{"formula": "Pb4Rh2Au2CN", "sg": "I4/mmm", "xc": "WC", "heat of formation [eV per atom]": 0.39}
{"formula": "Lu4FeZn3", "sg": "P4/mmm", "xc": "GGA-PBEsol", "heat of formation [eV per atom]": -0.24}
{"formula": "LaPtAu2", "sg": "C2/c", "xc": "r²SCAN", "lattice parameter a [Å]": 5.343, "unit cell dimension b [Å]": 13.76, "c [Å]": 5.351, "D_calc [g/cm³]": 13.95, "mean nearest-neighbour (NN) spacing [Å]": 2.821, "conventional unit cell angle β [deg]": 118.3}
{"formula": "TiMnFePt", "sg": "Pmmm", "case": "-1.2% strain applied along the [001] axis", "xc": "PBEsol+DMFT", "max. long-lived d moment (PM state) [μB]": 3.057, "maximum instantaneous local moment of a d shell [μB]": 3.331}
{"formula": "SnSe2", "sg": "R-3m", "case": "+2% strain applied along the [11-20] axis", "xc": "HSE06+D3", "calculated smallest direct gap [eV]": 1.332, "E_strain [meV/atom]": 3.064, "uniaxial tensile stress (negative in compression) [GPa]": 1.783, "observed": "unstrained SnSe2 (CdI2 type (C6), P-3m1): smallest direct gap 1.62 eV (direct transition, optical absorption)"}
{"formula": "LaTaN2O", "sg": "Fmmm", "xc": "PET-MAD-S 1.6+D3(BJ) (machine-learned potential)", "V/N [Å³/atom]": 13.0}
{"formula": "Hf4WC2N3", "sg": "I4mm", "xc": "GGA-PBEsol", "density of states within about 0.2 eV of the Fermi energy [states/eV per atom]": 0.340}
{"formula": "NaCuCdS2", "sg": "P3m1", "case": "P = 3 GPa", "xc": "r²SCAN", "electron effective mass [m0]": 0.19}
{"formula": "Rb2NiPbO4", "sg": "P2/m", "xc": "CHGNet 0.3.0 (machine-learned potential)", "lowest Γ-point phonon frequency excluding acoustic modes (imaginary reported as negative) [cm-1]": 41.49}
{"formula": "BPH5Br", "sg": "Cmc21", "xc": "rev-vdW-DF2", "V/N [Å³/atom]": 13.9}
{"formula": "HgCdSTe", "sg": "R3m", "case": "-1% biaxial strain in the (0001) plane", "xc": "rev-vdW-DF2", "lowest Γ-point phonon frequency excluding acoustic modes (imaginary reported as negative) [cm-1]": 15.30}
{"formula": "TiNi4Al5", "sg": "P4/mmm", "xc": "TPSS", "V/N [Å³/atom]": 12.6}
{"formula": "Nb2WAl", "sg": "P4/mmm", "xc": "r²SCAN", "D_calc [g/cm³]": 9.754, "mean nearest-neighbour (NN) spacing [Å]": 2.798, "lattice parameter a [Å]": 3.336, "c [Å]": 6.068, "average distance from the Nb site to its 14 nearest neighbors [Å]": 2.989}
{"formula": "Nb2Ir3Co3", "sg": "P-6m2", "xc": "PET-OMat-S (machine-learned potential)", "V/N [Å³/atom]": 13.9}
{"formula": "Ni4CuSn", "sg": "C2/m", "xc": "GGA-PBEsol", "heat of formation [eV per atom]": -0.10}
{"formula": "Ca2ZnSeO6", "sg": "R3", "case": "with the lattice vectors of Ca2ZnWO6", "xc": "HSE", "calculated band-gap energy [eV]": 2.75}